{"compound": "hydroxylated α-cristobalite SiO2(101) (single silanols, 4.9 OH/nm²)", "system": "reaction O-Sn(NMe2)2(OH)* + H2O → O-Sn(NMe2)(OH)2* + HNMe2 (co-reactant's ligand exchange; following O-H* + Sn(NMe2)4 → O-Sn(NMe2)3* + HNMe2 and then O-Sn(NMe2)3* + H2O → O-Sn(NMe2)2(OH)* + HNMe2; the grafted Sn is bonded to one O of the surface), A_cell = 1.63 nm²", "method": "rev-vdW-DF2//r²SCAN+rVV10", "remark": "not checked against measurements", "adsorption energy before reaction (negative if bound) [eV]": -0.79, "reaction energy (from the separated reactants to the separated products) [eV]": -0.15, "reaction energy (from the separated reactants to the adsorbed products, before desorption) [eV]": -1.27, "desorption energy of the gaseous product [eV]": 1.12}